Computed values

With r2SCAN+rVV10, we obtain for a single Zr adatom at a B step (with a triangular microfacet) of Pd(111) (remark: this method missed its lab check on barriers; the adatom is metastable, as it's lower once it enters or rearranges the surface; the slab's magnetism may be an artefact) an Ea for hopping along the step foot of 0.437 eV.